HSE06 predicts that Mg6ZnHg3S2Te8 (space group Cm) (remark: doubtful: it includes the strain energy of another functional's geometry) has an energy of mixing from Mg3Zn2STe4 and Mg3Hg2STe4 in the R3m structure of 1.184 meV/atom.